Task: estimate the DFT (r2SCAN) result for ordered ScPtGa₁.₅Al₀.₅ (space group Cm).
Answer: distance between the nearest platinum and aluminum atoms 2.51 Å, distance between the nearest platinum and gallium atoms 2.54 Å and distance between the nearest scandium and platinum atoms 2.76 Å

Q: What does DFT (r2SCAN) give for the Sc-Hf-Zr-Rh compound ScHfZrRh (space group P4mm)?
A: The distance between the nearest hafnium and rhodium atoms is 2.80 Å, the distance between the nearest scandium and rhodium atoms is 2.80 Å and the distance between the nearest hafnium and zirconium atoms is 3.10 Å.

Task: estimate the DFT (r2SCAN) result for the Co-Ir compound CoIr (space group P2/m).
Answer: dNN(Co–Co) 2.52 Å and distance between the nearest cobalt and iridium atoms 2.54 Å

Task: estimate the DFT (r2SCAN) result for Mg5Sb4 (space group Cmce).
Answer: distance between the nearest magnesium and antimony atoms 2.90 Å

Q: What does DFT (r2SCAN) give for the Sc-Cu-Sn compound ScCu₅Sn₂ (space group P4/mmm)?
A: The dNN(Cu–Cu) is 2.62 Å, the distance between the nearest copper and tin atoms is 2.62 Å and the distance between the nearest scandium and copper atoms is 2.81 Å.

Task: estimate the DFT (r2SCAN) result for Fe₂NiSi (iron nickel silicide) (space group P4/mmm).
Answer: dNN(Fe–Fe) 2.43 Å and distance between the nearest nickel and silicon atoms 2.43 Å

Task: estimate the DFT (r2SCAN) result for AgPd₂Se₃ (silver palladium selenide) (space group P-3m1).
Answer: distance between the nearest palladium and selenium atoms 2.45 Å and distance between the nearest silver and palladium atoms 2.84 Å

Q: What does DFT (r2SCAN) give for ErIrGa (space group Pnma)?
A: The distance between the nearest iridium and gallium atoms is 2.58 Å and the distance between the nearest erbium and iridium atoms is 2.83 Å.

Task: estimate the r2SCAN+rVV10 result for the Sn-Bi compound SnBi₃ (space group Pmmn).
Answer: distance between the nearest tin and bismuth atoms 3.00 Å and dNN(Bi–Bi) 3.06 Å

Task: estimate the r2SCAN+rVV10 result for Tl₂ReO₂F₄ (space group C2/m).
Answer: distance between the nearest rhenium and oxygen atoms 1.77 Å, distance between the nearest rhenium and fluorine atoms 1.95 Å and distance between the nearest thallium and oxygen atoms 2.84 Å

Task: estimate the DFT (r2SCAN) result for La₂AuGe₂ (lanthanum gold germanide) (space group C2/m).
Answer: dNN(Ge–Ge) 2.49 Å, distance between the nearest gold and germanium atoms 2.60 Å and distance between the nearest lanthanum and germanium atoms 3.17 Å

Task: estimate the DFT (r2SCAN) result for SrMg₂WN₄ (strontium magnesium tungsten nitride) (space group Pmn2₁).
Answer: distance between the nearest tungsten and nitrogen atoms 1.86 Å, distance between the nearest magnesium and nitrogen atoms 2.08 Å and distance between the nearest strontium and nitrogen atoms 2.47 Å